## tetragonal Y$_{2}$Ni$_{3}$AuSi$_{4}$ (space group P$\bar{4}$m2)
r²SCAN results
calculated band gap with spin-orbit coupling: 0.00 eV

## KWTeO6 (space group P-31c)
HSE results
calculated band gap with spin-orbit coupling: 0.00 eV

## orthorhombic ZrWAl (space group Imma)
r²SCAN results
calculated band gap with spin-orbit coupling: 0.00 eV

## orthorhombic TaNb$_{3}$W$_{2}$Mo$_{6}$ (space group Immm)
r²SCAN results
calculated band gap with spin-orbit coupling: 0.00 eV

## Tl2Cr3S6 (space group C2/m)
r²SCAN results
calculated band gap with spin-orbit coupling: 0.00 eV

## trigonal Y$_{2}$PtAl$_{6}$ (space group P$\bar{3}$m1)
r²SCAN results
calculated band gap with spin-orbit coupling: 0.00 eV

## tetragonal Hf$_{5}$In$_{4}$Al (space group P4/mmm)
r²SCAN results
calculated band gap with spin-orbit coupling: 0.00 eV

## As16Te3 (space group R-3m)
HSE results
calculated band gap with spin-orbit coupling: 0.00 eV

## monoclinic Hf$_{4}$Zn$_{2}$In$_{5}$ (space group P2/m)
r²SCAN results
calculated band gap with spin-orbit coupling: 0.00 eV

## tetragonal CuSnOS (space group P4/nmm)
HSE results
calculated band gap with spin-orbit coupling: 0.00 eV

## orthorhombic Y$_{3}$ThP$_{4}$ (space group Cmmm)
r²SCAN results
calculated band gap with spin-orbit coupling: 0.00 eV

## Sr2Au7Sb (space group P-4m2)
HSE results
calculated band gap with spin-orbit coupling: 0.00 eV